| Crystal | System | Functional | Remark | Result |
|---|---|---|---|---|
| (2×1) phase of Cl-covered Si(001) | reaction PH3(g) + Cl* → PH2* + HCl(g) (exchange with a surface group; the two bonds swap partners) at a surface Si atom, 2.36 nm² slab cell | RPBE//r²SCAN+rVV10 | not checked against measurements | backward barrier, largest climb from a minimum to a saddle 0.12 eV |
| O vacancy near the interface of SiO2 on Si-strained Si0.5Ge0.5(001) | 5.7 Å into the amorphous SiO2 from interface 1, total charge 0, reaction: Si-Si + H2 → Si-H + H-Si | HISS | one path at one site in one model; not checked against measurements | energy of the transition state relative to the final state 4.00 eV |